First-principles data

At the r2SCAN-L level, MoV10(100) (space group C2/m) (15.9 Å slab) shows a density of states within about 0.2 eV of the Fermi energy of 1.389 states/eV per atom.
According to vdW-DF2, Rb2GeClIBr2 (space group Immm) (remark: doubtful: the cell and its end members may not have kept one structure) has an excess enthalpy over a mechanical mixture of Immm Rb2GeClBr3 and Immm Rb2GeClI3 of 34.36 meV atom⁻¹.